Simulation summary

crystal & symmetry & system & method & remark & result \\
\hline
Ni2AgIO6 & R3 & +2% biaxial strain in the (0001) plane, other dimensions held & DFT (PBEsol) & not the ground state & maximum local spin moment 1.542 Bohr magnetons; elastic strain energy 9.610 meV per atom; average in-plane stress (tensile positive) 6.366 GPa \\
CoNa2F2Cl2 & C2/m & spins up-up-down-down & DFT (PBEsol) & - & maximum local spin moment 2.547 Bohr magnetons \\
PtMn5 & Cmmm & +3.38% shear strain between [001] and [100] & DFT (PBEsol) & doubtful: the result may have an error that comes from the set-up or the analysis & maximum local spin moment 2.517 Bohr magnetons \\
1T-chromium disulfide & - & - & HSE06 hybrid DFT & - & maximum local spin moment 2.890 Bohr magnetons \\
NpNaKCl6 & Cm & - & DFT (PBEsol) & - & maximum local spin moment 3.156 Bohr magnetons \\
MoPbF6 & P312 & -3% uniaxial strain along [0001] & LAK & - & maximum local spin moment 1.701 Bohr magnetons \\
CdNi2Sc & Fm-3m & on the lattice of ScPd2Cd & r2SCAN meta-GGA & - & maximum local spin moment 0.440 Bohr magnetons \\
KCrF6 & R-3 & spins up-up-down & HISS & - & maximum local spin moment 0.855 Bohr magnetons; relative energy (ferromagnetic start = 0) 0.013 meV per Cr atom \\